* strontium scandium telluride (SrSc2Te4) (space group P2/c): r2SCAN+rVV10 volume 33.4 Å³ per atom